Calculated properties

## unpassivated Ge(100) reconstructed into asymmetric dimers with p(2×2) periodicity, band of the rock of CH3 bonded to C (mixed with the rock of CH3 bonded to N; C-C stretch of CH3 bonded to C; the highest in wavenumber of 3 such; 5 modes per cell) at the reacting site after the step Hf(NEtMe)4 → Hf(NEtMe)3* + NEtMe*, computational cell 1.3 nm² in area
r2SCAN+rVV10 results
remark: the product may have lower forms
intensity-weighted harmonic frequency ΣI_iω_i/ΣI_i: 1063 cm⁻¹
ω_harm (D in place of H): 852 cm⁻¹

## α-cristobalite SiO2(101) surface with 4.9 single silanol groups per nm², band of the antisymmetric deformation of CH3 bonded to C (mixed with the scissor of CH2 bonded to C and N; 13 modes per cell) at the reacting site after the step O-H* + Hf(NEt2)4 → O-Hf(NEt2)3* + HNEt2, computational cell 1.6 nm² in area
PBEsol results
remark: such values missed their lab check in r2SCAN+rVV10; the product may have lower forms
intensity-weighted harmonic frequency ΣI_iω_i/ΣI_i: 1413 cm⁻¹

## bare GaN(10-10), band of the umbrella of CH3 bonded to N (the lower in wavenumber of 2 such; one mode per cell) at the reacting site after the step SiMe3(NMe2) → SiMe3* + NMe2*, 1.0 nm² cell
PBEsol results
remark: the product may have lower forms
harmonic vibrational frequency: 1341 cm⁻¹

## ferroelectric orthorhombic hafnium oxide, Ta-on-Hf substitution complexed with a H interstitial defect, charge -1, C1 symmetry, local vibrational mode: the 3rd highest of 3
HSE06 at r2SCAN's lattice results
harmonic frequency: 1025 cm⁻¹

## hafnium silicate in I41/amd, P-on-Si substitution complexed with antisite Si on the Hf sublattice, charge +1, Cs symmetry, local vibrational mode: the highest of 2
PBEsol at r2SCAN's lattice results
remark: its lab check passed, but had no case like this; the structure may be metastable in r2SCAN; may lie within the host's longitudinal optical band
harmonic frequency: 1144 cm⁻¹

## H-passivated Si(100)-2×1 surface made up of H–Si–Si–H dimers, band of the C-C stretch of CH bonded to two C and Ru (mixed with the bend of CH bonded to two C and Ru; C-C stretch of CH2 bonded to two C; the highest in wavenumber of 3 such; one mode per cell) at the reacting site after the step Si-H* + Ru(EtCp)(dmpd) → Si-Ru(EtCp)* + Hdmpd (dmpd = 2,4-dimethylpentadienyl), computational cell 1.2 nm² in area
PBEsol results
remark: the product may have lower forms
harmonic vibrational frequency: 1465 cm⁻¹

## hydroxylated bixbyite In2O3(111), with 3.4 bridging OH per nm², band of the In-O stretch of O bonded to In and Mo (mixed with the Mo-Cl stretch of Cl bonded to Mo; one mode per cell) at the reacting site after the step O-H* + MoO2Cl2 → O-MoO2Cl* + HCl, 1.8 nm² cell
PBEsol results
remark: such values missed their lab check in r2SCAN+rVV10; noisy force constants; the product may have lower forms
harmonic vibrational frequency: 332 cm⁻¹

## β-Si3N4(0001) functionalized with NH2 at 6.0/nm² and NH at 6.0/nm², band of the Si-N stretch of NH2 bonded to Si (mixed with the antisymmetric Si-N stretch of NH bonded to two Si; 3 modes per cell) at the reacting site after the step N-H* + N-Hf(NH2)3* → (N)2Hf(NH2)2* + NH3 (earlier: HfCl4 binds at N-H and loses Cl as HCl, then NH3 replaces the grafted group's Cl with NH2, releasing HCl (three times)), computational cell 1.5 nm² in area
rev-vdW-DF2 results
remark: such values missed their lab check in r2SCAN+rVV10; the product may have lower forms; less sure, as it couples to atoms that were held
intensity-weighted harmonic frequency ΣI_iω_i/ΣI_i: 830 cm⁻¹

## CuAu-I ordered InGaAs2 in P-4m2, Si on Ga's site next to a vacancy of In, In and Ga in alternate (001) planes (the real alloy is mostly random), charge 0, C1 symmetry, local vibrational mode: the highest of 3
r2SCAN results
remark: a nearby empty level may soften the modes too much
harmonic frequency: 353 cm⁻¹
vibrational wavenumber in the harmonic approximation using a cell with 64 sites and a single k point: 359 cm⁻¹
harmonic wavenumber for ²⁸Si → ³⁰Si isotopic substitution at the Si atom of the defect: 344 cm⁻¹

## hexagonal lanthanum oxide, Al-on-La substitution complexed with a Si-on-La substitution, charge -1, C1 symmetry, local vibrational mode: the 2nd highest of 7, mainly a stretch of O-Si
r2SCAN results
remark: its lab check passed, but had no case like this; the structure may be metastable in r2SCAN
harmonic frequency: 701 cm⁻¹
harmonic wavenumber for ²⁸Si → ³⁰Si isotopic substitution at the Si atom of the defect: 693 cm⁻¹

## hydroxylated α-Al2O3(0001), with 15.3 bridging OH per nm², band of the rock of CH3 bonded to N (the 3rd highest in wavenumber of 3 such; 2 modes per cell) at the reacting site before the step O-H* + O-SiMe2(NMe2)* → (O)2SiMe2* + HNMe2 (earlier: SiMe2(NMe2)2 binds at O-H and loses NMe2 as HNMe2), 1.4 nm² cell
rev-vdW-DF2 results
remark: such values missed their lab check in r2SCAN+rVV10
intensity-weighted harmonic frequency ΣI_iω_i/ΣI_i: 1062 cm⁻¹

## gallium antimonide, Si-on-Sb substitution complexed with a Te-on-Sb substitution, charge 0, Cs symmetry, local vibrational mode: the 2nd highest of 3
PBEsol at r2SCAN's lattice results
vibrational wavenumber in the harmonic approximation using a cell with 64 sites and a single k point: 356 cm⁻¹

## hydroxylated (001) surface of monoclinic ZrO2 with 7.5 bridging OH groups per nm², band of the O-H stretch of hydrogen-bonded OH bonded to two Zr (3 modes per cell) at the reacting site before the step O-H* + SiMe3(NMe2) → O-SiMe3* + HNMe2, computational cell 1.1 nm² in area
r2SCAN+rVV10 results
remark: such values missed their lab check in r2SCAN+rVV10
intensity-weighted harmonic frequency ΣI_iω_i/ΣI_i: 3542 cm⁻¹
ω_harm (D in place of H): 2578 cm⁻¹

## 2H-WSe2 in P63/mmc, O on Se's site next to a vacancy of W, 2H polytype, at the measured lattice, charge -3, Cs symmetry, local vibrational mode: the highest of 4
RPBE results
harmonic frequency: 580 cm⁻¹

## bare Mo(110), band of the O-C stretch of CH2 bonded to two Mo and O (one mode per cell) at the reacting site after the step OMe* → H2C=O* + H* (earlier: OMe is adsorbed alone), 1.1 nm² cell
rev-vdW-DF2 results
remark: such values missed their lab check in r2SCAN+rVV10; the product may have lower forms
harmonic vibrational frequency: 844 cm⁻¹

## indium phosphide, O-on-P substitution complexed with a Si-on-In substitution, charge 0, Cs symmetry, local vibrational mode: the highest of 8, mainly a stretch of Si-O
HSE06 at r2SCAN's lattice results
vibrational wavenumber in the harmonic approximation using a cell with 64 sites and a single k point: 898 cm⁻¹

## cubic scandium oxide, O monovacancy complexed with a H interstitial defect, charge +1, C1 symmetry, local vibrational mode: the 3rd highest of 3
RPBE at r2SCAN's lattice results
remark: the H fills the vacancy
harmonic frequency: 886 cm⁻¹

## MgO(111) covered with bridging OH at 13.1 per square nanometre, band of the Si-O stretch of O bonded to three Mg and Si (mixed with the symmetric Mg-O stretch of O bonded to three Mg and Si; one mode per cell) at the reacting site after the step O-H* + SiMe3(NMe2) → O-SiMe3* + HNMe2, computational cell 0.9 nm² in area
PBEsol results
remark: such values missed their lab check in r2SCAN+rVV10; the product may have lower forms
harmonic vibrational frequency: 948 cm⁻¹

## Si2N2O in Cmc21, C on N's site next to N on O's site, charge +2, C1 symmetry, local vibrational mode: the 2nd highest of 2, mainly a stretch of Si-N, in a phonon gap
r2SCAN results
remark: its lab check passed, but had no case like this; may lie within the host's longitudinal optical band
harmonic frequency: 811 cm⁻¹
harmonic frequency ω with nitrogen-15 substituted for the defect's nitrogen-14 atom: 798 cm⁻¹
harmonic wavenumber ν̃ with the defect's carbon-12 atom replaced by carbon-13: 809 cm⁻¹
ω_harm (²⁸Si → ³⁰Si at one Si 1.77 Å from defect N): 805 cm⁻¹

## Si0.5Ge0.5(100), with OH on each dimer's Si and H on its Ge, on alternate sides of the row, band of the antisymmetric Si-O stretch of O bonded to two Si (one mode per cell) at the reacting site after the step O-H* + SiMe3(NMe2) → O-SiMe3* + HNMe2, computational cell 1.2 nm² in area
rev-vdW-DF2 results
remark: one random arrangement of the alloy; the product may have lower forms
harmonic vibrational frequency: 1008 cm⁻¹

## gallium arsenide, Si-on-Ga substitution complexed with an As monovacancy, charge 0, Cs symmetry, local vibrational mode: the 3rd highest of 3
r2SCAN results
remark: may lie within the host's longitudinal optical band
harmonic frequency: 290 cm⁻¹
vibrational wavenumber in the harmonic approximation using a cell with 64 sites and a single k point: 295 cm⁻¹

## zinc oxide, N-on-O substitution complexed with a N-on-O substitution, charge -1, Cs symmetry, local vibrational mode: the highest of 3, shared by the defect's N and N
RPBE at r2SCAN's lattice results
remark: its lab check passed, but had no case like this; may lie within the host's longitudinal optical band
harmonic frequency: 613 cm⁻¹

## 2H-molybdenum disulfide in P63/mmc, O-on-S substitution complexed with an O-on-S substitution, 2H polytype, at the measured lattice, charge 0, D3h symmetry, local vibrational mode: the 3rd highest of 4, shared by the defect's O and O, 2-fold degenerate
RPBE results
remark: may lie within the host's longitudinal optical band
harmonic frequency: 475 cm⁻¹

## ordered Hf0.5Zr0.5O2 in Pc, N-on-O substitution complexed with an Y-on-Hf substitution, polar orthorhombic phase, Hf and Zr in alternate (001) planes, charge +3, at a 3-fold site of O, C1 symmetry, local vibrational mode: the 2nd highest of 2, mainly a stretch of O-N
RPBE at r2SCAN's lattice results
remark: its lab check passed, but had no case like this
harmonic frequency: 943 cm⁻¹